{"formula": "Y3Al", "sg": "Pm-3m", "xc": "r²SCAN", "volume [Å³ per atom]": 27.6}